Simulation summary

Task: estimate the transition-state theory on optB88-vdW//r²SCAN+rVV10 (no better than guessing on published processes) result for the initial uptake of TiBr4 with no inhibitor on uncovered TiN(100) vs. amorphous Si3N4 functionalized with NH2 at 4.3/nm² and NH at 4.3/nm² (P_prec = 10 Pa) (remark: r2SCAN+rVV10 missed its lab check on sticking probabilities; first steps on ideal surfaces, not a film's selectivity; one patch of a glass that a learned potential made; the slab has a lower form; this approach missed its lab check on selectivity; uptake on TiN(100) may be too high).
Answer: base-10 logarithm of the TiN(100)-to-Si3N4 uptake rate ratio at 250 °C 0.0, base-10 logarithm of the TiN(100)-to-Si3N4 uptake rate ratio at 400 °C 0.5 and base-10 logarithm of the TiN(100)-to-Si3N4 uptake rate ratio at 550 °C 1.1